Task: estimate the r2SCAN meta-GGA result for the dilute limit of V doping in cubic Mg$_{17}$Al$_{12}$ (space group #217) (remark: it replaces Mg).
Answer: dissolution energy at saturation 1.79 eV, volume change -10.3 Å³ per solute atom and solute magnetic moment 2.6 μ_B